Computed values

atomic Cl adsorbed on Si-terminated TiSi(210) (axes b < c < a) / rev-vdW-DF2 / shortest bond from adsorbate Cl to surface Ti: 2.25 Å
SiHCl3/C54-TiSi2(001) adsorption system with a bare substrate, intact molecule, surface coverage 0.64 nm^-2 / r2SCAN+rVV10 (remark: the thin slab distorts; the surface is metastable, as it has a lower form; at best metastable, as a reacted form is lower in r2SCAN+rVV10) / shortest bond from adsorbate Cl to surface Ti: 2.75 Å / largest change in Si-Cl bond length on adsorption: 0.042 Å / largest change in Si-H bond length on adsorption: -0.003 Å
Si2Cl6 adsorbed on a bare TiN(100) slab, intact molecule, surface coverage 0.86 nm^-2 / rev-vdW-DF2 (remark: partly dissociated, with a bond stretched by over 18%) / shortest bond from adsorbate Cl to surface Ti: 2.44 Å
TiCl4 adsorbed on bare tetragonal SrTiO3(001), TiO2-ended, coverage 0.83 per nm², intact / r2SCAN+rVV10 (remark: partly dissociated, with a bond stretched by over 18%; the real surface's reconstruction is left out; at best metastable, as a reacted form is lower in r2SCAN+rVV10; a bond of the surface opens) / shortest bond from adsorbate Cl to surface Ti: 2.34 Å / shortest bond from adsorbate Ti to surface O: 1.75 Å / largest change in Ti-Cl bond length on adsorption: 0.537 Å